Calculated properties

When gaseous MoCl3(NH2)⁻ (quartet, anion of: amidotrichloromolybdenum) is calculated with ωB97X-D3(BJ), the widest Cl–Mo–N angle is 131 °.